Simulation summary

beryllium zinc telluride BeZnTe2 (Pmc2_1), V_Te^× (site 1 of 2), 32-site supercell
functional: DD-RSH-CAM
theoretical largest E_g near the Fermi energy: 2.486 eV
theoretical E_LUMO − E_HOMO: 2.486 eV

MoO3-II (P21/m)
functional: optB86b-vdW
theoretical largest E_g near the Fermi energy: 2.023 eV
theoretical E_LUMO − E_HOMO: 2.023 eV
experiment: MoO3 (Pnma): optical gap = 3.05 eV (direct edge, optical spectra)

BeSrSbH (P3m1)
functional: HSE06
theoretical largest E_g near the Fermi energy: 2.013 eV
theoretical E_LUMO − E_HOMO: 2.013 eV

ordered Mg0.5Cd0.5S (R3m)
functional: HSE06
theoretical largest E_g near the Fermi energy: 2.807 eV
theoretical E_LUMO − E_HOMO: 2.807 eV

Ag6GeSO8 (I4_1/amd)
functional: PBEsol
theoretical largest E_g near the Fermi energy: 0.472 eV
theoretical E_LUMO − E_HOMO: 0.061 eV

intermetallic TiMnRhSn (F-43m)
functional: CAM-B3LYP
theoretical largest E_g near the Fermi energy: 3.195 eV
theoretical E_LUMO − E_HOMO: 3.195 eV

ordered Cd0.125Zn0.875S0.75Te0.25 (Cm), Se_Te (next to 1 Cd and 3 Zn), sublattice concentration 1/4
functional: DSH
theoretical largest E_g near the Fermi energy: 2.328 eV
theoretical E_LUMO − E_HOMO: 2.328 eV

ordered FrCl0.25Br0.75 (Pm-3m), S_Br, sublattice concentration 1/12
functional: r2SCAN+D3(BJ)-ATM
theoretical largest E_g near the Fermi energy: 2.639 eV
theoretical E_LUMO − E_HOMO: 0.900 eV

BaCaGe (Pnma), Mg substituting for Ca, 1 in 8
functional: HSE06
theoretical largest E_g near the Fermi energy: 0.695 eV
theoretical E_LUMO − E_HOMO: 0.695 eV

Ba2LaSbO6 (C2/m), N substituting for O (4-fold site), 1 in 24
functional: r2SCAN+D3(BJ)
theoretical largest E_g near the Fermi energy: 2.760 eV
theoretical E_LUMO − E_HOMO: 1.329 eV

calcium gallium aluminum sulfide CaGaAlS4 (Cmcm)
functional: B1WC
theoretical largest E_g near the Fermi energy: 2.700 eV
theoretical E_LUMO − E_HOMO: 2.700 eV

Al3P2As (P-4m2), V_Al^× (site 4 of 4), 48-site supercell
functional: DD-r2SCANH
theoretical largest E_g near the Fermi energy: 0.727 eV
theoretical E_LUMO − E_HOMO: 0.000 eV

GdWO4Cl (C2/m), Br substituting for Cl, 1 in 4
functional: PBEsol
theoretical largest E_g near the Fermi energy: 2.323 eV
theoretical E_LUMO − E_HOMO: 2.323 eV

ordered Ga0.6Al0.4As0.6Sb0.4 (Cm), Se_As (next to 1 Al and 3 Ga), sublattice concentration 1/9
functional: HSE06
theoretical largest E_g near the Fermi energy: 1.269 eV
theoretical E_LUMO − E_HOMO: 0.000 eV

BaCoTaO5 (C2/c), neutral Ba vacancy, 32-atom cell
functional: HSE06
theoretical largest E_g near the Fermi energy: 2.132 eV
theoretical E_LUMO − E_HOMO: 2.132 eV
net spin magnetic moment per cell: 18 μB
maximum local spin moment: 3.159 μB

BaSn3O4 (P-62c), Sr substituting for Ba, 25% Sr
functional: LDA
theoretical largest E_g near the Fermi energy: 1.833 eV
theoretical E_LUMO − E_HOMO: 1.833 eV

Al6C3N2 (R-3m)
functional: HSE06
theoretical largest E_g near the Fermi energy: 0.480 eV
theoretical E_LUMO − E_HOMO: 0.480 eV

cesium lithium yttrium bromide CsLi2YBr6 (P1), Zn_Li (site 2 of 2), sublattice concentration 1/6
functional: PBEsol
theoretical largest E_g near the Fermi energy: 2.658 eV
theoretical E_LUMO − E_HOMO: 0.430 eV

Al2Ga3BAs6 (C2), Si_B, 25% Si-doped
functional: HSE06
theoretical largest E_g near the Fermi energy: 1.634 eV
theoretical E_LUMO − E_HOMO: 0.000 eV

calcium chromium tantalum oxide Ca2CrTaO6 (C2/m), Ni_Cr, sublattice concentration 1/4
functional: PBEsol
remark: not the ground state
theoretical largest E_g near the Fermi energy: 0.832 eV
theoretical E_LUMO − E_HOMO: 0.000 eV

silver copper iron oxide AgCuFe2O4 (P-6m2), V_O^× (3-fold site), 32-site supercell
functional: r²SCAN
theoretical largest E_g near the Fermi energy: 0.256 eV
theoretical E_LUMO − E_HOMO: 0.042 eV

Zn2PBr (I-42d), H_i^×, 32-site supercell
functional: HSE06
theoretical largest E_g near the Fermi energy: 1.415 eV
theoretical E_LUMO − E_HOMO: 0.859 eV
net spin magnetic moment per cell: 1 μB
maximum local spin moment: 0.288 μB

barium niobium oxide Ba2Nb2O7 (C2/m), La_Ba, sublattice concentration 1/6
functional: HSE06
theoretical largest E_g near the Fermi energy: 5.674 eV
theoretical E_LUMO − E_HOMO: 0.000 eV

thortveitite-type In2Si2O7, Pb_In, sublattice concentration 1/6
functional: HSE06
theoretical largest E_g near the Fermi energy: 2.211 eV
theoretical E_LUMO − E_HOMO: 1.080 eV
net spin magnetic moment per cell: 1 μB
maximum local spin moment: 0.232 μB